DFT results

PBEsol predicts that V3Re5 in P4/mmm has a density of states within about 0.2 eV of the Fermi level of 0.796 states/eV per atom, a shear modulus (Hill average) of 151.0 GPa, a Young's modulus (Hill average) of 392.4 GPa, an elastic constant C11 of 521.5 GPa, an elastic constant C12 of 217.9 GPa and an elastic constant C13 of 232.0 GPa. SCAN+rVV10 predicts that Sc2HfAlC in P4/mmm has a density of states within about 0.4 eV of the Fermi level of 0.375 states/eV per atom. HISS predicts that Sr2PdIn3 in Cm has a calculated band gap of 0.00 eV. revPBE0 predicts that In2Te5(I) in Cc has a calculated band gap of 2.06 eV.